Simulation summary

At the r2SCAN+rVV10 level, RbTlAgCl3 in P21/m shows an effective electron mass in the c direction of 0.47 m_0 and an effective mass of electrons along the crystallographic b axis of 0.74 m_0.